Simulation summary

Cd2HgTe3 (I-4m2, #119), neutral interstitial cadmium, 30 atoms per supercell
functional: PBE
theoretical widest band gap in the vicinity of the Fermi level: 0.498 eV
theoretical gap between the highest occupied and lowest unoccupied levels: 0.498 eV

Li3Ga2 (0001) surface (R-3m, #166), 18.4 Å thin film
functional: revPBE
E_vac − EF: 3.9 eV

Li2HOI (001) surface (Pnma, #62), 6.5 Å thin film
functional: HSE06@PBE
conduction band minimum below the vacuum level: 1.8 eV

SrI2 (strontium iodide) (Pnma, #62), (100) face, 12.6 Å thin film
functional: PBE+D3
ionization energy: 6.3 eV